Simulation summary

Formula; Space group; Functional; Volume [Å³ per atom]
tetragonal LiCuSn2; No. 123; GGA-PBEsol; 19